Calculations on PtLaSi2 [Cmcm] with HSE12s yield a calculated Eg of 0.0 eV.
With r²SCAN, we obtain for LiPt8 [I4/mmm] (on the lattice of Pt8Cu) a calculated Eg of 0.0 eV.
With LDA, we obtain for Al2Au2Ba [I4/mmm] (at 0.5 GPa) a calculated Eg of 0.0 eV.
Calculations on cyclododecasulfur (S) (at 1.5 GPa) with r2SCAN+D3(BJ) yield a calculated Eg of 2.2 eV. In experiments on S (orthorhombic, Fddd) at ambient pressure, the band gap is 2.6 eV.
Calculations on VTi3S3Se5 [P3m1] (+3% uniaxial strain along [1-100]) with r2SCAN+D3(BJ) yield a calculated Eg of 0.0 eV.
Calculations on Ni4Pt3Fe [Immm] with vdW-DF2 yield a calculated Eg of 0.0 eV.
Calculations on SbBiTe3 [C2/m] with HSE06+D3(BJ) yield a calculated Eg of 0.6 eV.
With HSE06+D3, we obtain for Al2SeSCl2 [Pm] (+2.4% uniaxial strain along [010]) a calculated Eg of 4.5 eV.